Simulation summary

Mg-Rh-Sn compound Mg2Rh3Sn [Cmmm], (111) surface by r²SCAN → specific surface energy 1.88 J/m2
calcium palladium phosphide Ca2Pd5P2 [P4/mmm], (001) surface by r²SCAN → specific surface energy 1.10 J/m2
ErBiO3 [Ibca], (111) surface by r²SCAN (remark: perhaps lowered by a distortion) → specific surface energy 0.60 J/m2
(011)-oriented CrV(P2O7)2 surface [P1] by r2SCAN+U+rVV10 → specific surface energy 0.77 J/m2
titanium iron antimonide Ti5FeSb2 [I4/mcm], (310) surface by r²SCAN → specific surface energy 1.38 J/m2
LuCuGa2 [Cmcm], (010) surface by r²SCAN → specific surface energy 1.09 J/m2
zirconium nitride Zr3N2 [R-3c], (11-20) surface by GGA-PBEsol → specific surface energy 2.50 J/m2
(131)-oriented Sc4GeS2 surface [Cmcm] by r²SCAN → specific surface energy 1.07 J/m2
moganite (silicon dioxide), (110) surface by r2SCAN+rVV10 → specific surface energy 1.82 J/m2; vs measured: SiO2 (amorphous): mean surface energy = 0.26 J/m² (296 K, total surface energy, anhydrous, heat of solution)
La3AgN [Pnma], (001) surface by r²SCAN → specific surface energy 0.86 J/m2
Mn-Fe-Co compound MnFe6Co5 [Cmmm], (132) surface by r²SCAN → specific surface energy 2.53 J/m2
neodymium cobalt gallium hydride NdCoGaH [P4/nmm], (101) surface by r²SCAN → specific surface energy 1.17 J/m2